oxygen vacancy in amorphous In–Sn–O (In:Sn = 9:1), site mean; HISS (remark: a learned potential made the glass; not checked against measurements; some of its traps are shallow in r2SCAN, and may ionise in a larger cell; leaves out sites that trap nothing; at some sites another trap is over 1 eV lower); (+2/0) defect level below the bottom of the conduction band -0.68 eV; (+2/0) charge transition level below the conduction band minimum, after any downhill hop in each charge state -0.80 eV; Ec − Et(+2/0), both charges kept at one site -0.29 eV
oxygen vacancy in amorphous Ga–Zn–O (Ga:Zn = 1:5), 150-atom cell, configuration 6; HSE06 (relaxed in HSE06) (remark: a learned potential made the glass; not checked against measurements; the RPA puts such levels lower in energy); EC − ε(+2/0) with each charge state at its lowest-energy site -0.22 eV
interstitial O in amorphous InGaZnO4 (cooling rate of 270 × 10¹² K/s), site whose q = 0 relaxed structure is a peroxide, cation distances 1.94 Å (Zn) and 1.98 Å (Zn) for one O, 1.93 Å (Zn) and 2.15 Å (In) for the other; HSE06 (remark: a learned potential made the glass; not checked against measurements, and a related check on crystals missed; a single hole may be bound too weakly; one site in one model; includes a lasting rearrangement of the glass); (-1/-2) defect level below the bottom of the conduction band 1.04 eV; (-1/-2) defect level above the top of the valence band 1.33 eV
ferroelectric lithium tantalate, Al_Li; DD-RSH-CAM; (+2/+1) defect level below the bottom of the conduction band 0.63 eV
F on O's site in amorphous In-Zn oxide (In:Zn = 1:2), at an O site originally bonded to Zn at 1.95 Å, In at 2.15 Å, In at 2.23 Å, Zn at 2.46 Å, In at 2.48 Å; DD-PBE0 (remark: a learned potential made the glass; not checked against measurements; one site in one model; one of its charges may have a lower form); (+1/-1) defect level below the bottom of the conduction band -1.42 eV
interstitial H in amorphous Sn-Zn-O with an Sn/Zn atomic ratio of 1/1, 155-atom cell, configuration 4; HISS (remark: a learned potential made the glass; not checked against measurements); Ec − E(+1/-1) between the ground-state sites of the two charge states (q = -1: hydride only) -0.80 eV; EC − ε(+1/-1) with each charge state at its lowest-energy site -0.04 eV
rhombohedral barium titanate, Al_i; HSE06 (remark: a lower state may be missing; the host's gap is unsure; this method missed its lab check); (+3/+2) defect level below the bottom of the conduction band 0.81 eV
F on O's site in amorphous In-Ga oxide (In:Ga = 2:1), at an O site originally bonded to Ga at 1.87 Å, Ga at 1.89 Å, In at 2.41 Å, In at 2.47 Å; HISS (remark: a learned potential made the glass; not checked against measurements; one site in one model; one of its charges may have a lower form; includes a lasting rearrangement of the glass); (+1/-1) defect level below the bottom of the conduction band -0.03 eV
interstitial O in amorphous Ga-Zn-O with an Ga/Zn atomic ratio of 1/2, site adopting a peroxide structure at charge 0, where one O sits 1.94 and 1.94 Å from two Ga and the other 2.05 and 2.06 Å from two Zn; HSE06 (remark: a learned potential made the glass; not checked against measurements, and a related check on crystals missed; the RPA puts such levels lower in energy; one site in one model; a lower form exists; includes a lasting rearrangement of the glass); (0/-2) defect level below the bottom of the conduction band 1.56 eV